Computed values

Ca₂FePtO₆ (space group #12)
functional: r2SCAN+U
volume: 11.5 Å³ per atom

Tl₂SrMnCl₆ (space group #148)
functional: r2SCAN+U+rVV10
volume: 28.5 Å³ per atom

Li₄Ho₃SbSe₈ (space group #166)
functional: DFT-r2SCAN
volume: 23.0 Å³ per atom

Tl₃NpI₈ (space group #21)
functional: r2SCAN+U
volume: 47.4 Å³ per atom